Within RPBE at r2SCAN's lattice, Be on Ga's site next to Si on Ga's site in wurtzite GaN in P63mc (charge 0, Cs symmetry) is found to have an interatomic distance d_Si–N from the defect Si, averaged over 4 adjacent N atoms of 1.785 angstrom and an interatomic distance d_Be–N from the defect Be, averaged over 3 adjacent N atoms of 1.782 angstrom.
Within r2SCAN, GaN (wurtzite), Be content 12.5% and Si content 12.5% of cation sites (stress-free, one quasi-random Ga36Be6Si6N48 cell, lowest unconstrained path found for polarization reversal in 48 formula units) (remark: not checked against measurements) is found to have a ferroelectric switching energy barrier of 91.4 meV per formula unit.
Within HSE06, Lu on Hf's site next to Ta on Hf's site in monoclinic HfO2 in P21/c (charge -1, spin 1/2, about C1 symmetry, nucleus: Ta with 7 O at 2.00 to 2.24 Å, part of the defect and with the most spin) (remark: transition-metal guests' couplings missed their lab check; much of the isotropic part may be the PAW potential's error; the PAW potential made test molecules' isotropic parts too large; the orbital term is left out, and may be large; the isotropic part lacks core polarization; in a test radical the isotropic part was over 25% off the all-electron value) is found to have a ¹⁸¹Ta hyperfine matrix eigenvalue with the smallest absolute value of -337 MHz, a tantalum-181 hyperfine A-tensor principal value of intermediate magnitude of -449 MHz and a ¹⁸¹Ta A-tensor principal component with the largest absolute value of -604 MHz.
Within LAK on r2SCAN geometries, the O atom (of those within 4 Å) whose 1s level changes most at an O vacancy (charge +2) in amorphous 3:2:1 indium-gallium-zinc oxide (remark: such values missed their lab check; a learned potential made the glass; some sites aren't minima in HSE06; some sites include a lasting rearrangement of the glass) is found to have a mean magnitude of the ¹⁷O quadrupolar coupling constant C_Q over 36 sites of 3.69 MHz, a 36-site minimum of the magnitude of C_Q = eQV_zz/h for O-17 of 1.37 MHz, a largest absolute ¹⁷O quadrupole coupling constant C_Q among 36 sites of 6.18 MHz, a spread (1 s.d.) in the absolute value of the nuclear quadrupole coupling constant C_Q of ¹⁷O among 36 sites of 1.25 MHz, a ¹⁷O C_Q magnitude (mean of the 4 sites with 2 In and 1 Ga neighbors) of 4.31 MHz and a size of the quadrupole coupling C_Q of ¹⁷O, mean over the 5 sites where it's bonded to 2 In, 1 Ga and 1 Zn of 2.90 MHz.